DFT results

| Crystal | Symmetry | System | Functional | Result | experiment |
|---|---|---|---|---|---|
| monoclinic Ba3S4I2 | C2/m | - | r²SCAN+rVV10 | density 4.10 g/cc; energy relative to competing phases 78 meV atom⁻¹; cohesive energy E_c 4.21 eV per atom | - |
| antiperovskite Mn4N | - | - | r²SCAN | density 6.20 g/cc; energy relative to competing phases -17 meV atom⁻¹; cohesive energy E_c 3.85 eV per atom; D(E_F) 0.44 per eV per atom | density 6.76 g/cm³ (X-ray) |
| cubic perovskite EuPdH3 | - | - | r²SCAN | density 7.98 g/cc; energy relative to competing phases -33 meV atom⁻¹; cohesive energy E_c 3.25 eV per atom; D(E_F) 0.26 per eV per atom | - |
| tetragonal ordered K0.5Li0.5F | P4/nmm | - | r²SCAN | density 2.66 g/cc; energy relative to competing phases 7 meV atom⁻¹; cohesive energy E_c 4.09 eV per atom | - |
| monoclinic CuZn2AlSe4 | Cm | - | r²SCAN | density 5.02 g/cc; energy relative to competing phases 27 meV atom⁻¹; cohesive energy E_c 3.34 eV per atom | - |
| tetragonal Fe5Co4 | I4/mmm | - | r²SCAN | density 8.29 g/cc; energy relative to competing phases 6 meV atom⁻¹; cohesive energy E_c 4.89 eV per atom; D(E_F) 0.33 per eV per atom | - |
| monoclinic Nd2PdAu2 | C2/m | - | r²SCAN | density 11.09 g/cc; energy relative to competing phases 0 meV atom⁻¹; D(E_F) 0.60 per eV per atom | - |
| cubic NaCa7 | Fm-3m | - | r²SCAN | density 1.48 g/cc; energy relative to competing phases 38 meV atom⁻¹; cohesive energy E_c 1.93 eV per atom; D(E_F) 1.26 per eV per atom | - |
| monoclinic Ga8O5(BO4)(BO3)3 | Cm | - | r²SCAN | density 4.35 g/cc; energy relative to competing phases 31 meV atom⁻¹; cohesive energy E_c 5.51 eV per atom | - |
| Fe4Al3 | C2/m | - | r²SCAN | density 5.79 g/cc; cohesive energy E_c 4.34 eV per atom | - |
| orthorhombic ordered Zr0.5Ti0.5Si | Pmc21 | - | r²SCAN | density 4.97 g/cc; energy relative to competing phases 43 meV atom⁻¹; cohesive energy E_c 5.77 eV per atom; D(E_F) 0.25 per eV per atom | - |
| orthorhombic ordered Hf1.5Ti0.5N | Amm2 | - | r²SCAN | density 11.59 g/cc; energy relative to competing phases 35 meV atom⁻¹; cohesive energy E_c 6.91 eV per atom; D(E_F) 0.42 per eV per atom | - |
| orthorhombic Ga2Se3 | - | - | r²SCAN+rVV10 | density 5.06 g/cc; cohesive energy E_c 3.52 eV per atom | Ga2Se3 (phase not stated): cohesive energy 3.37 eV per atom (heats of formation) |
| MgAl2Se2S2 | R-3m | - | r²SCAN | density 3.16 g/cc; cohesive energy E_c 4.04 eV per atom | - |
| rhombohedral Bi6IO12 | R-3 | - | r²SCAN | density 8.65 g/cc; energy relative to competing phases 47 meV atom⁻¹; cohesive energy E_c 3.64 eV per atom | - |
| orthorhombic U3Co2Si7 | Cmmm | non-spin-polarized | r²SCAN | density 9.01 g/cc; cohesive energy E_c 5.26 eV per atom; D(E_F) 1.016 per eV per atom | - |
| tetragonal Li2MgSnSe4 | I-4 | - | r²SCAN | density 3.80 g/cc; energy relative to competing phases -13 meV atom⁻¹; cohesive energy E_c 3.38 eV per atom | Li2MgSnSe4 (orthorhombic): density 3.867 g/cm³ (calculated from X-ray cell) |
| Hf2Ni | I4/mcm | - | r²SCAN | density 12.98 g/cc; energy relative to competing phases 13 meV atom⁻¹; cohesive energy E_c 6.11 eV per atom; D(E_F) 0.65 per eV per atom | - |
| orthorhombic Au2GeSeS2 | Cmc21 | - | r²SCAN+rVV10 | density 7.15 g/cc; energy relative to competing phases 67 meV atom⁻¹; cohesive energy E_c 3.59 eV per atom | - |
| SmMnO3 | Pnma | - | r²SCAN | density 7.19 g/cc; energy relative to competing phases -52 meV atom⁻¹ | - |
| monoclinic MnSiB | P21/m | - | r²SCAN | density 5.29 g/cc; energy relative to competing phases 93 meV atom⁻¹; cohesive energy E_c 4.92 eV per atom; D(E_F) 0.10 per eV per atom | - |
| monoclinic Na3BP2 | P21/c | - | r²SCAN+rVV10 | density 1.74 g/cc; energy relative to competing phases 26 meV atom⁻¹; cohesive energy E_c 3.25 eV per atom | density 1.696 g/cm³ (monoclinic, single crystal, X-ray density) |
| tetragonal Zr3Ir | I-42m | - | r²SCAN | density 9.30 g/cc; energy relative to competing phases 1 meV atom⁻¹; cohesive energy E_c 6.62 eV per atom; D(E_F) 1.00 per eV per atom | - |
| orthorhombic FeSiB | Cmcm | - | r²SCAN | density 5.26 g/cc; energy relative to competing phases 291 meV atom⁻¹; cohesive energy E_c 5.11 eV per atom; D(E_F) 0.33 per eV per atom | - |
| tetragonal Hf2P | I4/mcm | - | r²SCAN | density 12.14 g/cc; cohesive energy E_c 6.42 eV per atom; D(E_F) 0.47 per eV per atom | - |
| tetragonal Ba2Ca2P2O | I4/mmm | - | r²SCAN+rVV10 | density 4.04 g/cc; energy relative to competing phases -67 meV atom⁻¹; cohesive energy E_c 4.63 eV per atom | - |
| cubic Y3Al3V2O12 | Ia-3d | - | r²SCAN+U | density 4.70 g/cc; energy relative to competing phases -4 meV atom⁻¹ | - |
| trigonal Eu2MgH6 | P-3m1 | - | r²SCAN | density 5.44 g/cc; energy relative to competing phases 7 meV atom⁻¹; cohesive energy E_c 2.78 eV per atom | - |
| tetragonal HgBeSe2 | I-42d | - | r²SCAN | density 6.82 g/cc; energy relative to competing phases 30 meV atom⁻¹; cohesive energy E_c 2.90 eV per atom | - |
| cubic Mn2RuGe | F-43m | - | r²SCAN | density 8.71 g/cc; energy relative to competing phases 35 meV atom⁻¹; cohesive energy E_c 4.38 eV per atom; D(E_F) 0.64 per eV per atom | - |
| rhombohedral ordered Hg0.5Cd0.5Se0.5S0.5 | R3m | - | r²SCAN+rVV10 | density 6.53 g/cc; energy relative to competing phases 54 meV atom⁻¹; cohesive energy E_c 2.43 eV per atom | - |
| monoclinic Rb2TeS4 | C2/m | - | r²SCAN+rVV10 | density 3.52 g/cc; energy relative to competing phases 0 meV atom⁻¹; cohesive energy E_c 3.11 eV per atom | - |